HSE06 (relaxed in HSE06) gives interstitial Cl in amorphous InGaZnO4 (at a site where it rests at charge -1 as a chloride ion, with Cl bonded to In at 2.57 Å, In at 2.81 Å, In at 2.93 Å, Fermi level at the conduction band minimum, against ½Cl2) (remark: a learned potential made the glass; not checked against measurements; one site in one model; includes a lasting rearrangement of the glass) an E_f (q = -1) of -1.14 eV.
r2SCAN+rVV10 predicts that the reaction O-H* + Ru(EtCp)2 → O-Ru(EtCp)* + EtCpH (Ru(EtCp)2 = bis(ethylcyclopentadienyl)ruthenium) at a full inhibitor layer of 2,2,6,6-tetramethyl-3,5-heptanedione (enol) (bound by Hthd + OH* → C11H19O2* + H2O; 1.4 per nm²) on amorphous SiO2 with 4.1 OH per nm² (1.45 nm² cell) (remark: one patch of a glass that a learned potential made; the reference layer relaxed to a lower form; the slab has a lower form) has a transition-state H–C distance (reacting atoms) of 1.17 Å, a transition-state Ru–O distance (reacting atoms) of 2.82 Å, a transition-state O–H distance (reacting atoms) of 1.63 Å, a d(Ru–C)_TS, shortest of 5 reacting pairs of 2.17 Å and a largest of 5 reacting Ru–C interatomic distances at the saddle point of 2.40 Å.